Simulation summary

r2SCAN+rVV10 gives K3Na2Se4I (R-3m) an E_hull (compound itself excluded from the hull) of 29 meV/atom.

DFT (PBE) gives NiBe5 (F-43m) a volume of 8.1 Å3/atom.

r2SCAN+rVV10 gives Cu(IO3)2 (P21) a calculated min. direct gap of 1.38 eV.

r2SCAN+rVV10 gives Sr2SeBr2 (P-3m1, trigonal) a crystal density of 4.08 g/cm³, an E_hull (compound itself excluded from the hull) of 38 meV/atom and an energy of cohesion of 4.28 eV per atom.

r2SCAN meta-GGA predicts that MnCuAu (Pnma, orthorhombic) has a calculated bandgap of 0.00 eV.

r2SCAN+rVV10 predicts that BaSrI4 (Pmn21) has a magnetic moment per atom of 0.00 μB/atom.

r2SCAN meta-GGA gives PaO2H (Fm-3m, cubic) a formation energy per atom of -2.71 eV per atom.

r2SCAN meta-GGA predicts that Mn2Co2N (P4/mmm) has a formation energy per atom of -0.20 eV per atom.

HSE06 hybrid DFT gives TlMgCl3 (Pnma) a calculated bandgap of 3.74 eV.

r2SCAN+U gives CsMoCl3 (C2/c, monoclinic) a volume of 31.7 Å3/atom.

DFT (PBE) gives CaSiF6 (Fm-3m, cubic) a crystal density of 2.40 g/cm³ and an energy of cohesion of 5.16 eV per atom. When CaSiF6 (phase not stated) is measured, the density is 2.662 g/cm³ (290.7 K).

r2SCAN meta-GGA predicts that Rb2Ca9Se9 (P4/nmm) has a volume of 34.0 Å3/atom.

r2SCAN+rVV10 gives Rb2Pb2Se3 (I213, cubic) a volume of 38.4 Å3/atom.

DFT (PBE) gives Lu2IrAl (Fm-3m) a magnetic moment per atom of 0.00 μB/atom.

r2SCANh predicts that MgH(BH4) (P3m1, trigonal) has a calculated min. direct gap of 6.40 eV, a crystal density of 1.07 g/cm³ and an E_hull (compound itself excluded from the hull) of 76 meV/atom.

r2SCAN+U gives Ag2Cr2O7 (P-1, triclinic) a crystal density of 4.69 g/cm³ and an E_hull (compound itself excluded from the hull) of 14 meV/atom. Measurements on it find a density of 4.77 g/cm³ (triclinic).

rev-vdW-DF2 gives Hg3TeI (C2/m, monoclinic) a calculated bandgap of 0.73 eV.

HSE06+D3 gives 1T-Gd2CBr2 a volume of 23.5 Å3/atom.

r2SCAN meta-GGA gives RbAlO2 (Fd-3m, cubic) a crystal density of 3.71 g/cm³, an E_hull (compound itself excluded from the hull) of 21 meV/atom and an energy of cohesion of 5.27 eV per atom.

r2SCAN+U gives Sr2VSi2O8 (P4bm, tetragonal) a crystal density of 3.88 g/cm³ and an E_hull (compound itself excluded from the hull) of 21 meV/atom.

DFT (PBE) gives Hf2Pd2Zn (P4/mbm, tetragonal) a formation energy per atom of -0.52 eV per atom.

r2SCANh predicts that K4CdO2F2 (I4/mmm) has a formation energy per atom of -1.97 eV per atom.

r2SCAN meta-GGA gives MgMnO2(OH)2 (Fdd2, orthorhombic) a magnetic moment per atom of 0.00 μB/atom.

HSE06 hybrid DFT predicts that BaHfSe3 (Pnma, orthorhombic) has a calculated min. direct gap of 1.62 eV.